Computed values

LaSiBO5 (P31, no. 144) | r2SCANh | high-frequency relative permittivity: 3.17 | lowest optical phonon frequency ω_opt(Γ): 80 cm-1 | maximum zone-center phonon frequency with LO-TO splitting: 1161 cm-1
okayamalite (Ca2SiB2O7) | r2SCANh | high-frequency relative permittivity: 2.92 | lowest optical phonon frequency ω_opt(Γ): 156 cm-1 | maximum zone-center phonon frequency with LO-TO splitting: 1358 cm-1
Mn4O7 (P-1, no. 2) | HSE06, on the structure from r2SCAN | high-frequency relative permittivity: 6.47
CdBeS2 (I-42d, no. 122) | r2SCAN meta-GGA | high-frequency relative permittivity: 5.37 | lowest optical phonon frequency ω_opt(Γ): 77 cm-1 | maximum zone-center phonon frequency with LO-TO splitting: 575 cm-1 | average polar-mode frequency ⟨ω⟩: 200 cm-1
Cd(OH)Cl (P63mc) | r2SCAN meta-GGA | high-frequency relative permittivity: 3.38
CdPt3O6 (Cmmm, no. 65) | HSE06 hybrid DFT | high-frequency relative permittivity: 7.86 | lowest optical phonon frequency ω_opt(Γ): 103 cm-1 | maximum zone-center phonon frequency with LO-TO splitting: 740 cm-1
Ba4Ta2O9 (P-3c1) | r2SCAN meta-GGA | high-frequency relative permittivity: 3.80 | lowest optical phonon frequency ω_opt(Γ): 38 cm-1 | maximum zone-center phonon frequency with LO-TO splitting: 744 cm-1
MgZrO3 (magnesium zirconate) (R3c, no. 161) | HSE06 hybrid DFT | high-frequency relative permittivity: 3.81 | lowest optical phonon frequency ω_opt(Γ): 198 cm-1 | maximum zone-center phonon frequency with LO-TO splitting: 765 cm-1